AlGa2In3N3Sb3 (P31m, no. 157)
functional: LDA
D(E) averaged from about 0.4 eV below to about 0.4 eV above E_F: 0.208 states/eV per atom

ordered Hf0.125Zr0.125Ti0.75N (Fmmm, no. 69), +3% shear strain between [100] and [010]
functional: LDA
D(E) averaged from about 0.4 eV below to about 0.4 eV above E_F: 0.402 states/eV per atom

CrPt9Ti2 (P4/mmm, no. 123), -3% biaxial strain in the (110) plane
functional: PBEsol
D(E) averaged from about 0.4 eV below to about 0.4 eV above E_F: 0.675 states/eV per atom
DOS spin polarization near E_F: 45.26 %
maximum local spin moment: 2.961 Bohr magnetons
E_strain: 40.43 meV per atom
average in-plane normal stress (+ tensile, − compressive): -14.62 GPa

Pb3Sr (R-3m, no. 166)
functional: LDA
D(E) averaged from about 0.4 eV below to about 0.4 eV above E_F: 0.521 states/eV per atom

MnAg5Al (P4/mmm)
functional: PBEsol
D(E) averaged from about 0.4 eV below to about 0.4 eV above E_F: 0.436 states/eV per atom
highest zone-center phonon frequency of the computed cell: 289.0 cm-1
maximum local spin moment: 4.224 Bohr magnetons

Mg6Pt5Rh (Cmmm, no. 65), -3% uniaxial strain along [010]
functional: LDA (VWN)
D(E) averaged from about 0.4 eV below to about 0.4 eV above E_F: 0.267 states/eV per atom

Fe2Ge2U (I4/mmm, no. 139)
functional: BEEF-vdW
remark: doubtful: the cell isn't fully relaxed
D(E) averaged from about 0.4 eV below to about 0.4 eV above E_F: 1.233 states/eV per atom
DOS spin polarization near E_F: 41.87 %
maximum local spin moment: 2.158 Bohr magnetons

TaWS2Se2 (P-3m1)
functional: r2SCAN+D3(BJ)-ATM
D(E) averaged from about 0.4 eV below to about 0.4 eV above E_F: 0.325 states/eV per atom

IrWO4 (I41md), -0.8% uniaxial strain along [100]
functional: vdW-DF-cx
D(E) averaged from about 0.4 eV below to about 0.4 eV above E_F: 0.447 states/eV per atom

Ge4Ni4Ti3 (Immm, no. 71), -1% biaxial strain in the (001) plane
functional: PBEsol
D(E) averaged from about 0.4 eV below to about 0.4 eV above E_F: 0.596 states/eV per atom
E_strain: 3.465 meV per atom
average in-plane normal stress (+ tensile, − compressive): -3.459 GPa

V4Cu5O12 (C2/c)
functional: PBEsol
D(E) averaged from about 0.4 eV below to about 0.4 eV above E_F: 0.533 states/eV per atom
DOS spin polarization near E_F: 39.49 %
maximum local spin moment: 0.453 Bohr magnetons

Cu7Ni5 (P3m1, no. 156), +1.2% biaxial strain in the (0001) plane
functional: PBEsol
D(E) averaged from about 0.4 eV below to about 0.4 eV above E_F: 0.957 states/eV per atom
DOS spin polarization near E_F: -34.28 %
maximum local spin moment: 0.456 Bohr magnetons
E_strain: 3.477 meV per atom
average in-plane normal stress (+ tensile, − compressive): 4.319 GPa

La6Sn3S2 (I4/mmm)
functional: r2SCAN
D(E) averaged from about 0.4 eV below to about 0.4 eV above E_F: 0.593 states/eV per atom

Mo4Pt4Ru4TaW3 (Immm, no. 71)
functional: HSE06
D(E) averaged from about 0.4 eV below to about 0.4 eV above E_F: 0.461 states/eV per atom

Al3Nb2Ru (P6_3/mmc, no. 194)
functional: HISS
D(E) averaged from about 0.4 eV below to about 0.4 eV above E_F: 0.478 states/eV per atom
VRH shear modulus G: 104.4 GPa
Young's modulus (Voigt–Reuss–Hill average): 265.2 GPa
elastic stiffness coefficient c11: 307.1 GPa
elastic stiffness coefficient c12: 122.0 GPa
elastic stiffness coefficient c13: 137.4 GPa

AgFe3Ti8 (P4/mmm, no. 123)
functional: HSE12s
D(E) averaged from about 0.4 eV below to about 0.4 eV above E_F: 0.610 states/eV per atom

C6Si4VW (P3m1, no. 156)
functional: PBEsol
D(E) averaged from about 0.4 eV below to about 0.4 eV above E_F: 0.344 states/eV per atom

tungsten disilicide (WSi2) (Pnma, no. 62), +0.8% biaxial strain in the (001) plane
functional: PBEsol
D(E) averaged from about 0.4 eV below to about 0.4 eV above E_F: 0.105 states/eV per atom
E_strain: 2.472 meV per atom
average in-plane normal stress (+ tensile, − compressive): 3.484 GPa

Pd2AlSn (P21/c), -0.8% uniaxial strain along [001]
functional: r2SCAN
D(E) averaged from about 0.4 eV below to about 0.4 eV above E_F: 0.263 states/eV per atom
E_strain: 0.368 meV per atom
uniaxial stress (tension positive): -0.895 GPa

B6Co21Ga2 (Fm-3m, no. 225), at 4 GPa
functional: PBEsol
D(E) averaged from about 0.4 eV below to about 0.4 eV above E_F: 1.178 states/eV per atom
DOS spin polarization near E_F: -38.22 %
maximum local spin moment: 1.515 Bohr magnetons

Co9Ga2Zn (P4/mmm, no. 123), on the lattice of Cu9ZnGa2
functional: r2SCAN
D(E) averaged from about 0.4 eV below to about 0.4 eV above E_F: 1.096 states/eV per atom
DOS spin polarization near E_F: -67.33 %
maximum local spin moment: 1.875 Bohr magnetons

Ir2NiOsTa2Zn2 (C2, no. 5)
functional: PBEsol
D(E) averaged from about 0.4 eV below to about 0.4 eV above E_F: 0.441 states/eV per atom

BaMnO6Os (P-31m, no. 162)
functional: LDA
D(E) averaged from about 0.4 eV below to about 0.4 eV above E_F: 0.474 states/eV per atom
DOS spin polarization near E_F: 26.04 %
maximum local spin moment: 2.110 Bohr magnetons

As3B5InP3 (Cm, no. 8), +3% shear strain between [100] and [010]
functional: GFN1-xTB (tight binding)
remark: doubtful: it relaxed to a cell whose proportions differ from the given one's by over 8%
D(E) averaged from about 0.4 eV below to about 0.4 eV above E_F: 0.220 states/eV per atom
E_strain: 2.649 meV per atom
stress in shear: 1.916 GPa